Simulation summary

α-cristobalite SiO<sub>2</sub>(101) terminated by 4.9 non-geminal single silanol groups per nm², reaction O-H* + BBr3 → O-BBr2* + HBr (first ligand exchange), 1.63 nm² slab cell by transition-state theory on r2SCAN+rVV10 (remark: this method missed its lab check on barriers) -> log₁₀ of the rate of crossing the barrier from the gas, per free site, in s⁻¹, at p = 1 Torr and T = 300 °C 4.3, log₁₀ of the rate of crossing the barrier from the gas, per free site, in s⁻¹, at p = 1 Torr and T = 400 °C 3.7, common logarithm of the rate constant in s⁻¹ for the adsorbed reactant to cross the barrier at 100 °C 9.2, common logarithm of the rate constant in s⁻¹ for the adsorbed reactant to cross the barrier at 200 °C 9.9, common logarithm of the rate constant in s⁻¹ for the adsorbed reactant to cross the barrier at 300 °C 10.3, common logarithm of the rate constant in s⁻¹ for the adsorbed reactant to cross the barrier at 400 °C 10.6
Si(111) with a full layer of H, one on each top Si atom, etch step (*Si)SiH2F + HCl(g) → *SiH + SiH2ClF(g) (HCl breaking the last Si-Si back bond), lateral cell area of 1.15 nm² by transition-state theory on r2SCAN+rVV10 (remark: this method missed its lab check on barriers) -> log10 of the rate per vacant site in s⁻¹ for barrier crossing from the gas phase, 1 Torr and 25 °C -14.4, log10 of the rate per vacant site in s⁻¹ for barrier crossing from the gas phase, 1 Torr and 250 °C -7.3, log10 of the rate per vacant site in s⁻¹ for barrier crossing from the gas phase, 1 Torr and 600 °C -3.4, lg(k/s⁻¹) at 25 °C, reactant already adsorbed -8.1, lg(k/s⁻¹) at 250 °C, reactant already adsorbed 0.2